ZrSn<sub>2</sub>S<sub>2</sub>Se<sub>4</sub> [Cm, monoclinic]; r²SCAN+rVV10 (remark: doubtful: it includes the strain energy of another functional's geometry); formation energy: -0.84 eV/atom